Computed values

The (Mn_Ga + Li_i) complex in gallium nitride (GaN) (charge +1, spin 2, about C1 symmetry, nucleus: Ga with 4 N at 1.88 to 2.00 Å and 1 Li at 2.33 Å, 3.39 Å from the atom with the most spin) was studied in DFT-HSE06 (remark: the isotropic part lacks core polarization), where its smallest-magnitude principal value of the ⁶⁹Ga hyperfine tensor equals 20.2 MHz, its ⁶⁹Ga A-tensor eigenvalue of intermediate magnitude equals 20.5 MHz and its largest-magnitude principal value of the ⁶⁹Ga hyperfine tensor equals 24.8 MHz.
Within DFT-HSE06, the (Mg_Ga + Si_Ga) complex in monoclinic gallium(III) oxide (charge +1, spin 1/2, on the Ga site with 4 O at a mean 1.84 Å and the Ga site with 6 O at a mean 2.00 Å, about C1 symmetry, nucleus: Ga with 6 O at 1.94 to 2.09 Å, 2.09 Å from the atom with the most spin) (remark: the isotropic part lacks core polarization) is found to have a smallest-magnitude principal value of the ⁶⁹Ga hyperfine tensor of -43.1 MHz, a ⁶⁹Ga A-tensor eigenvalue of intermediate magnitude of -43.8 MHz and a largest-magnitude principal value of the ⁶⁹Ga hyperfine tensor of -44.8 MHz.